DFT results

| compound | space group | system | theory | V/N [Å3/atom] |
|---|---|---|---|---|
| V3CsO8 | Cm | treated as non-magnetic | r2SCAN | 17.4 |